Calculated properties

rVV10 gives a sheet of Bi2In2As3Br3 (remark: doubtful) an ionization energy of 5.7 eV.
HSE06@PBE predicts that the (11-20) surface of MgZnO2 (space group P-6m2) (7.0 Å film) has an ionization energy of 6.3 eV.